DFT results

Calculations on Cl2 on GaN(0001), top Ga atoms three-quarters OH-terminated and one-quarter H2O-terminated (coverage 0.95 × 10¹⁴ cm⁻², molecular state) with RPBE-D3//r²SCAN+rVV10 (remark: not checked against measurements; the slab has an unscreened polarization field; the surface is metastable, as it has a lower form) yield an adsorption energy (negative if bound) of -0.30 eV.

With RPBE//rev-vdW-DF2, we obtain for AlH(CH3)2 on NiAl(110) with mixed Al/Ni termination and a Me-amd precoverage of 3.0 per nm² (1.64 nm² cell, Me-amd: N,N'-dimethylacetamidinate) (remark: the same calculation in rev-vdW-DF2 missed its lab check on clean surfaces) an adsorption energy (negative if bound) of 1.47 eV.

Calculations on Cl* on Si-terminated NiSi2(111) pre-covered with 15.6 Si nm⁻² (A = 1.15 nm²) with rev-vdW-DF2 (remark: this method missed its lab check on clean surfaces) yield an adsorption energy (negative if bound) of -3.43 eV and a change in adsorption energy from the clean surface (positive if weaker) of 0.14 eV.

With RPBE-D3//r²SCAN+rVV10, we obtain for CHF3 adsorbed on fluorinated anatase TiO2(101), with 5.2 terminal F and 5.2 bridging F per nm² (coverage 0.86 × 10¹⁴ cm⁻², molecular state) (remark: not checked against measurements) an adsorption energy (negative if bound) of -0.14 eV.

Calculations on WOCl4 on clean Rh(111) (coverage 1.01 × 10¹⁴ cm⁻², molecular state) with rev-vdW-DF2 (remark: the same calculation in r2SCAN+rVV10 missed its lab check; partly dissociated, with a bond stretched by over 18%; at best metastable, as a reacted form is lower in r2SCAN+rVV10) yield an adsorption energy (negative if bound) of -3.18 eV.

With r²SCAN+rVV10//rev-vdW-DF2, we obtain for NO on Ru(0001) with 1.3 cod nm⁻² preadsorbed (1.59 nm² cell, cod: 1,5-cyclooctadiene) (remark: the same calculation in rev-vdW-DF2 missed its lab check on clean surfaces) an adsorption energy (negative if bound) of -3.03 eV.

With ωB97M-V//r²SCAN+rVV10, we obtain for W(NtBu)2(NMe2)2 adsorbed on Si(100)-(2×1), with one F on each dimer atom (coverage 0.42 × 10¹⁴ cm⁻², molecular state) (remark: not checked against measurements; at best metastable, as a reacted form is lower in r2SCAN+rVV10) an adsorption energy (negative if bound) of -1.14 eV.

Calculations on atomic I adsorbed on Al-terminated θ-CuAl2(001) precovered with 6.2 C2H5 per nm² (1.46 nm² cell) with rev-vdW-DF2 (remark: this method missed its lab check on clean surfaces; the surface itself rearranges; the layer has a lower arrangement that the search missed) yield an adsorption energy (negative if bound) of -2.05 eV and a change in adsorption energy from the clean surface (positive if weaker) of 0.80 eV.

With ωB97M-V//r²SCAN+rVV10, we obtain for adsorption structure of Mo(CO)6 on bare, non-hydroxylated β-Si3N4(0001) (coverage 0.67 × 10¹⁴ cm⁻², molecular state) (remark: not checked against measurements; the surface is metastable, as it has a lower form; at best metastable, as a reacted form is lower in r2SCAN+rVV10) an adsorption energy (negative if bound) of -5.30 eV.

Calculations on BCl3 on clean Nb(110) (coverage 0.81 × 10¹⁴ cm⁻², molecular state) with rev-vdW-DF2 (remark: the same calculation in r2SCAN+rVV10 missed its lab check; at best metastable, as a reacted form is lower in r2SCAN+rVV10) yield an adsorption energy (negative if bound) of -2.26 eV.

Calculations on TaI5 adsorbed on Si-terminated TaSi2(10-12) precovered with 13.8 H per nm² (1.53 nm² cell) with r²SCAN+rVV10//rev-vdW-DF2 (remark: the same calculation in rev-vdW-DF2 missed its lab check on clean surfaces) yield an adsorption energy (negative if bound) of -1.34 eV.

With optB88-vdW//rev-vdW-DF2, we obtain for Al(N(CH3)2)2(Me-amd) adsorbed on Al/Cu-terminated η2-CuAl(001) (axes b < c < a) (Me-amd: N,N'-dimethylacetamidinate) (remark: the same calculation in rev-vdW-DF2 missed its lab check) an adsorption energy (negative if bound) of -3.19 eV and a formation energy (against Al(s), CH4(g), NH3(g) and H2(g)) of 3.12 eV.

With optB88-vdW//rev-vdW-DF2, we obtain for atomic Cl adsorbed on Si-terminated NbSi2(10-12) precovered with 6.5 Br per nm² (1.53 nm² cell) (remark: the same calculation in rev-vdW-DF2 missed its lab check on clean surfaces; the surface itself rearranges) an adsorption energy (negative if bound) of -3.01 eV and a change in adsorption energy from the clean surface (positive if weaker) of 0.66 eV.

Calculations on SiH3Cl adsorbed on the Si-terminated CoSi2(111) surface pre-covered by 9.9 Cl nm⁻² (A = 1.12 nm²) with rev-vdW-DF2 (remark: this method missed its lab check on clean surfaces; the surface itself rearranges; the layer has a lower arrangement that the search missed; may include a further rebuilding of the surface) yield an adsorption energy (negative if bound) of -0.25 eV and a change in adsorption energy from the clean surface (positive if weaker) of 0.04 eV.

Calculations on SiH4 adsorbed on the Mo(321) surface precovered with 3.0 × 10^14 (CH3)3CN/cm² (A = 1.67 nm²) with optB88-vdW//rev-vdW-DF2 (remark: the same calculation in rev-vdW-DF2 missed its lab check on clean surfaces; the layer rearranges into a higher form than its reference, and a lower one may exist; an adsorbed state may be short-lived; it may split as it lands; the layer has a lower arrangement that the search missed; the search may have missed a lower arrangement of the layer) yield an adsorption energy (negative if bound) of -0.93 eV.

Calculations on SiH3CH3 on the Si/Ti-terminated C54 TiSi2(131) surface (a < b < c setting) with optB88-vdW//rev-vdW-DF2 (remark: the same calculation in rev-vdW-DF2 missed its lab check) yield an adsorption energy (negative if bound) of -1.09 eV and a formation energy (against CH4(g), SiH4(g) and H2(g)) of -0.85 eV.

Calculations on N2O adsorbed on bare Cu(100) (coverage 0.99 per nm², intact) with vdW-DF2 (remark: the same calculation in r2SCAN+rVV10 missed its lab check; at best metastable, as a reacted form is lower in r2SCAN+rVV10) yield an adsorption energy (negative if bound) of 0.01 eV.

With rev-vdW-DF2//r²SCAN+rVV10, we obtain for PH3 on unpassivated amorphous HfO2 (coverage 0.84 × 10¹⁴ cm⁻², molecular state) (remark: not checked against measurements; one small patch, and a learned potential made the glass) an adsorption energy (negative if bound) of -0.98 eV.

Calculations on SiH2(CH3)2 adsorbed on W(110) with RPBE//rev-vdW-DF2 (remark: the same calculation in rev-vdW-DF2 missed its lab check) yield an adsorption energy (negative if bound) of -1.39 eV and a formation energy (against CH4(g), SiH4(g) and H2(g)) of -0.74 eV.

With RPBE//rev-vdW-DF2, we obtain for PH3 adsorbed on the (110) facet of Mo5Si3 with Si as the terminating layer (remark: the same calculation in rev-vdW-DF2 missed its lab check) an adsorption energy (negative if bound) of -0.79 eV.

Calculations on Al(CH3)2Cl on the Al-terminated RuAl(100) surface with a precoverage of 2.5 EtCp per nm² (A = 1.61 nm²) with RPBE//rev-vdW-DF2 (remark: the same calculation in rev-vdW-DF2 missed its lab check on clean surfaces; the search may have missed a lower arrangement of the layer) yield an adsorption energy (negative if bound) of 1.06 eV.

With rev-vdW-DF2, we obtain for ScBr3(ads) on (Al,Sc)-terminated Al3Sc(111) with preadsorbed Al (16.4 nm⁻²) (A = 1.16 nm²) (remark: this method missed its lab check on clean surfaces; the surface itself rearranges) an adsorption energy (negative if bound) of -2.94 eV and a change in adsorption energy from the clean surface (positive if weaker) of 0.27 eV.

Calculations on iPrOH adsorbed on bare wurtzite ZnO(10-10) (coverage 0.75 × 10¹⁴ cm⁻², molecular state) with RPBE-D3//r²SCAN+rVV10 yield an adsorption energy (negative if bound) of -1.52 eV.

With RPBE//rev-vdW-DF2, we obtain for the CH3 adsorbate on the Al termination of Al3Ti(110) with an existing Al(CH3) adlayer (5.7 Al(CH3) nm⁻²) (A = 1.4 nm²) (remark: the same calculation in rev-vdW-DF2 missed its lab check on clean surfaces; the layer rearranges into a lower form than its reference; the search may have missed a lower arrangement of the layer) an adsorption energy (negative if bound) of -1.42 eV and a change in adsorption energy from the clean surface (positive if weaker) of 0.19 eV.

With ωB97M-V//r²SCAN+rVV10, we obtain for HNMe2 adsorbed on GaAs(100)-(2×2), ending in As dimers with one H each (coverage 0.78 × 10¹⁴ cm⁻², molecular state) (remark: not checked against measurements) an adsorption energy (negative if bound) of -0.54 eV.

Calculations on AlMe2(OiPr) adsorbed on bare hexagonal La2O3(0001) (coverage 0.83 per nm², intact) with ωB97M-V//r²SCAN+rVV10 (remark: not checked against measurements; counts from the monomer, though the vapour can be largely dimers) yield an adsorption energy (negative if bound) of -3.16 eV.

With ωB97M-V//r²SCAN+rVV10, we obtain for Zr(NEtMe)4 adsorbed on Si0.5Ge0.5(100), with OH on each dimer's Si and H on its Ge, on alternate sides of the row (coverage 0.41 × 10¹⁴ cm⁻², molecular state) (remark: not checked against measurements; one random arrangement of the alloy; at best metastable, as a reacted form is lower in r2SCAN+rVV10) an adsorption energy (negative if bound) of -1.07 eV.

With rev-vdW-DF2, we obtain for CH3CH2I adsorbed on the Ir(111) surface precovered with 2.9 × 10^14 PF3/cm² (A = 1.03 nm²) (remark: this method missed its lab check on clean surfaces) an adsorption energy (negative if bound) of -1.24 eV and a change in adsorption energy from the clean surface (positive if weaker) of -0.07 eV.

Calculations on CH4 adsorbed on hydroxylated α-Al2O3(0001), with 5.1 terminal OH and 5.1 bridging OH per nm² (coverage 0.73 × 10¹⁴ cm⁻², molecular state) with ωB97M-V//r²SCAN+rVV10 (remark: not checked against measurements) yield an adsorption energy (negative if bound) of -0.16 eV.

Calculations on NO adsorbed on θ-TaN(0001), with a full layer of NH in the places of the next N (coverage 1.12 per nm², intact) with vdW-DF2 (remark: not checked against measurements; an idealized termination; a bond of the surface opens) yield an adsorption energy (negative if bound) of 0.03 eV.

Calculations on Al(CH3CH(CH2)CH3)2(iPr-amd) adsorbed on Al-terminated Ni2Al3(10-11) (iPr-amd: N,N'-diisopropylacetamidinate) with RPBE//rev-vdW-DF2 (remark: the same calculation in rev-vdW-DF2 missed its lab check; some starts fell apart, so it may be short-lived) yield an adsorption energy (negative if bound) of 0.98 eV and a formation energy (against Al(s), CH4(g), NH3(g) and H2(g)) of 14.80 eV.

Calculations on Si2H6 adsorbed on Si-terminated Mo3Si(110) precovered with 5.9 I per nm² (1.35 nm² cell) with rev-vdW-DF2 (remark: this method missed its lab check on clean surfaces; it may split as it lands) yield an adsorption energy (negative if bound) of -0.26 eV.